First-principles data

Crystal; Space group; Case; Functional; Mean density of states in a window of roughly ±0.4 eV centred on E_F [states/eV per atom]
MoRh₃Al₂; #123; Ni(Rh) defect (13-fold site), 1/12 substitution; DFT-PBEsol; 0.442